[vdW-DF2] PdSe6Br2 (P-1): ΔE_f = -0.21 eV atom⁻¹
[DFT (r2SCAN)] cubic Ti6Zn2C (Fm-3m): ΔE_f = -0.32 eV atom⁻¹
[DFT (LDA)] trigonal Ta2MoSe2Te4 (P3m1) (remark: doubtful: it includes the strain energy of another functional's geometry): ΔE_f = -0.38 eV atom⁻¹
[PET-OMat-S (machine-learned potential)] rhombohedral K5CuBi2 (R-3m): ΔE_f = -0.29 eV atom⁻¹
[DFT (r2SCAN)] cubic Sn3NbN (Pm-3m): ΔE_f = 0.72 eV atom⁻¹
[DFT (PBEsol)] In2SbAsS6Se2 (P1): ΔE_f = -0.19 eV atom⁻¹
[DFT (PBEsol)] hexagonal RhCo6Pd (P-6m2): ΔE_f = 0.02 eV atom⁻¹
[rVV10] triclinic PSnF7 (P-1): ΔE_f = -2.56 eV atom⁻¹
[MACE-MPA-0 (machine-learned potential)] Rh2CuAl4 (R-3m): ΔE_f = -0.70 eV atom⁻¹
[DFT (r2SCAN)] W2Mo4AlGa (P-1), P-1 order: ΔE_f = -0.16 eV atom⁻¹
[DFT (r2SCAN)] cubic Y4Ir7Ge6 (Im-3m): ΔE_f = -0.95 eV atom⁻¹
[DFT (r2SCAN)] monoclinic Cs2PtIClBr2 (Pm): ΔE_f = -1.44 eV atom⁻¹